{"compound": "wurtzite gallium nitride", "space_group": "P6_3mc", "system": "H-Fe pair (H_i–Fe_Ga), charge +1, spin 5/2, about C3v symmetry, nucleus: Ga with 4 N at 1.94 to 1.95 Å, 3.32 Å from the atom with the most spin, mean of 6 alike", "method": "r2SCAN on HSE06 geometries", "C_Q(⁶⁹Ga) [MHz]": 4.23, "atomic spin population (Voronoi partitioning) [electrons]": 0.012}
{"compound": "fragmentation of PdBr into palladium and bromine atoms in the vapor phase", "method": "r2SCAN-D4//ωB97X-D3(BJ)", "remark": "not checked against measurements; includes a large, rough spin-orbit shift", "BDE(0 K) [eV]": 2.80}